According to drift-diffusion with HSE06 capture coefficients and PBE+U band edges corrected to HSE06, the Ca center in a 700 nm layer of Ga14In22N36 doped at 2.5·10¹⁷ cm⁻³ has an open-circuit voltage of 0.899 V and a solar efficiency of 6.17 %.